Computed values

| crystal | symmetry | case | theory | remark | result |
|---|---|---|---|---|---|
| Hf(OH)3-NH2 + HF reaction in water (Hf–N cleavage, cluster model of an oxidized Hf nitride surface) | - | 3 additional explicit water molecules, 1 M etchant, pathway in which the metal first binds the incoming group | ωB97M-V/SMD//B3LYP-D4 | this method missed its lab check; the metal has fewer neighbors than in many solids, so may react far more easily than its film; the metal may hold too few waters; ωB97M-V's barriers on metals are below measured ones | gas-phase electronic term ΔE‡_gas of the Gibbs energy of activation at 25 °C 58.7 kJ mol⁻¹; implicit-solvent correction to the activation free energy at 25 °C -2.8 kJ mol⁻¹; ZPE contribution to ΔG‡ at 25 °C 1.0 kJ mol⁻¹; thermal enthalpy part of the Gibbs energy barrier at 25 °C -2.2 kJ mol⁻¹; entropic contribution (−TΔS‡) to the Gibbs free energy of activation at 25 °C 3.9 kJ mol⁻¹ |
| the aqueous cleavage of the Ga-As bond of GaCl2(H2O)-AsH2 (a cluster model of GaAs) by HF | - | 3 further explicit waters, etchant at 1 mol/L, a path on which the metal first binds the new group | LC-ωPBE-D3(BJ)/SMD//B3LYP-D4 | this method missed its lab check; the change with temperature is unreliable; the metal has fewer neighbors than in many solids, so may react far more easily than its film; the metal may hold too few waters; ωB97M-V's barriers on metals are below measured ones | log10 of the Eyring rate constant per bond (s⁻¹) at 80 °C and 1 M etchant 6.1 |
| CH3CH2CH2C adsorbed on the Si-terminated (10-11) surface of hexagonal MoSi2 | - | - | rev-vdW-DF2 | - | net Bader charge of the adsorbate -1.50 e; work function change upon adsorption at one adsorbate per 1.07 nm² -0.29 eV; harmonic ν_max of the adsorbate 3003 cm-1 |
| 2×1-reconstructed Ge(001), otherwise H-terminated | - | reaction SiH3* + H* → SiH2* + H2(g) (elimination from an adsorbed fragment; the group's H leaves with the other site's H) at neighbouring atoms of two dimers in one row (Ge-SiH3 and Ge-H), in-plane supercell area 2.56 nm² | r2SCAN+rVV10 | - | R(H-H) in the transition-state geometry, new bond 0.77 angstrom; TS bond length of the Si–H bond that is cleaved 2.08 angstrom; TS bond length of the Ge–H bond that is cleaved 3.18 angstrom; lower bound on the imaginary frequency of the transition state 75 cm-1 |
| gas-phase reaction Al(N(CH3)2)2Cp → AlH(N(CH3)2)Cp + CH3NCH2 | - | - | RPBE//PBE0-D3(BJ) | not checked against measurements | 298 K enthalpy of reaction 84.1 kJ mol⁻¹ |
| borophosphosilicate glass (BPSG) with 3 B and 2 P atoms per 14 Si atoms (Si28B6P4O75 cell) | - | one CH4 molecule, at the bottleneck of one simulation cell, within a ring of 5 Si, 2 B and 7 O, centered 1.98 Å from the nearest atom of the unperturbed glass, shortest contact H···O 2.03 Å | transition-state theory on r2SCAN+rVV10 | not checked against measurements; the glass is a bond-switching model; bonds of the glass change; counted from a lower form of the glass; uncertain by an order of magnitude or more; a real film may be far more permeable | log10 of that cell's dilute-gas permeability in mol/(m s Pa) at 25 °C -51.1; log10 of that cell's dilute-gas permeability in mol/(m s Pa) at 200 °C -37.8; log10 of that cell's dilute-gas permeability in mol/(m s Pa) at 400 °C -31.0; log10 of that cell's dilute-gas permeability in mol/(m s Pa) at 900 °C -24.0 |
| the reaction CO2* → CO* + O* on Al/Sc-terminated Al3Sc(111) | - | - | rev-vdW-DF2 | - | breaking O-C bond distance at the TS 1.67 angstrom; imaginary frequency of the transition state (magnitude, rigid slab) 263 cm-1; Q_ads^TS (Bader, net) -1.76 e; change in forward activation energy on including zero-point energy -0.05 eV |
| 3C-SiC (F-43m) with Al on 6.25% of the Si sites (3.0×10²¹ cm⁻³) | - | periodic array of neutral dopants, at the undoped r2SCAN lattice, no spin-orbit coupling | TASK on r2SCAN geometries | the same calculation in HSE06 missed its lab check | calculated shift in band-gap energy when the undoped host is given as many holes, balanced by a uniform negative background charge 0.082 eV; conductivity effective mass of the undoped host with an equal hole concentration in jellium 0.704 m_0; unscreened plasma frequency ħω_p (undoped host, same hole density, compensating jellium) 2.43 eV |
| bare W(110) | - | S atom (in CH3S; bonded to C, and to 3 W of the surface) of reacted MeSH (split into CH3S (on W) and H (on W)), coverage 0.88 per nm² | r2SCAN+rVV10 | other products may be lower | bond distance R(S–C) 1.83 angstrom; closest S–W contact distance to the surface 2.41 angstrom; longest adsorbate–surface S–W bond 2.45 angstrom; vertical distance above the highest heavy atom of the adsorbate-free surface 1.8 angstrom |
| reaction CH* → C* + H* on Si-terminated PtSi(011) (axes b < a < c) | - | - | harmonic transition-state theory on rev-vdW-DF2 | this method missed its lab check on barriers; the surface itself rearranges | log10 of the rate constant of the forward reaction in s⁻¹ at 200 °C -7.6; log10 of the rate constant of the forward reaction in s⁻¹ at 300 °C -4.0; log10 of the rate constant of the forward reaction in s⁻¹ at 400 °C -1.4; log10 of the reverse rate constant in s⁻¹ at 300 °C, per site at unit coverages 1.2 |
| Li substituting for Zn at the 180° domain wall on (21-30) in wurtzite ZnO | - | IDB*-type boundary kinked every 2½ cells, advancing by displacement of its kinks, defect in the -1 charge state, 89 Å² of wall per defect | LDA on r2SCAN+rVV10 geometries | not checked against measurements | intrinsic domain-wall motion barrier (no defect) for the same wall area 0.524 eV |
| trigonal Ta2N | P-31m, #162 | Va(Ta)^{×}, referenced to elemental Ta | PBEsol on rescaled r2SCAN geometries | not checked against measurements | energy of formation 2.73 eV |